{"compound": "reaction Mo(CH2CHCH2)Cp(CO)2* → Mo(cyclo[CCHCHCHCH])(CH2CHCH2)(CO)2* + H* on Mo(110) precovered with 1.1 (Cp) per nm²", "system": "1.75 nm² surface supercell", "method": "optB88-vdW//rev-vdW-DF2", "remark": "the same calculation in rev-vdW-DF2 missed its lab check on clean surfaces' barriers", "apparent activation energy relative to the gas-phase reactant [eV]": -3.90, "transition-state destabilisation relative to the clean surface, both energies referenced to the gas (positive = less stable) [eV]": -0.09}
{"compound": "reaction Ru(PhEt)(chd)* → Ru(cyclo[C(CHCH3)CHCHCHCHCH])(chd)* + H* on Ru(0001) precovered with 7.5 NH per nm²", "system": "1.59 nm² cell, PhEt: ethylbenzene, chd: 1,3-cyclohexadiene", "method": "RPBE//rev-vdW-DF2", "remark": "any barrier to entering the layer is left out", "apparent activation energy relative to the gas-phase reactant [eV]": 2.52}
{"compound": "the reaction Al(acac)(CH3)2* → Al(CH3)2* + acac* on Rh(211)", "system": "acac: acetylacetonate", "method": "RPBE//rev-vdW-DF2", "remark": "only an estimate, as no saddle converged", "apparent activation energy relative to the gas-phase reactant [eV]": 1.03}